Crystal	Space group	Case	Method	Remark	Result
(102) chalcopyrite InAlAs2 surface	I-42d, #122	-	r2SCAN+rVV10	-	E_surf 0.83 J/m^2
Zn3Se2S	Cmc2_1, #36	Li-for-Zn substitution	the study of a defect (r2SCAN+rVV10, against HSE06's band edges, with one trapped carrier's self-interaction removed)	-	defect formation energy at mid-gap under the most favorable growth conditions -0.15 eV
Cu4Pd12S7	I-43m	(110) surface	RPBE	on the CuPd2 side of (110), next to Pd	ΔE‡(H2* dissociation, RPBE) 0.11 eV; H2 dissociation TS energy (RPBE) -0.29 eV; RPBE energy of H2 fragments coadsorbed on neighboring sites -0.44 eV
(010) Sc2V3O8 surface	P-1, #2	-	r2SCAN+U	-	E_ad of H2O on a metal(loid) cation -1.36 eV; E_ad of CO on a metal(loid) cation -0.79 eV; adsorption energy difference (CO minus H2O) at a metal or metalloid cation site 0.58 eV
Li2P2Se6	C2/m, #12	-	r2SCAN+rVV10	-	magnetic moment 0.00 μB/atom
CdSiTe3	R-3	-	r2SCAN+rVV10	-	atomic volume 30.4 Å^3/atom
Fe2Pd5Pt2	C2/m, #12	-	r2SCAN	-	density ρ 13.10 g/cm^3; E_coh 4.73 eV per atom; DOS at E_F 0.65 per eV per atom
W7Re2	I4/mmm, #139	-	r2SCAN	-	atomic volume 15.7 Å^3/atom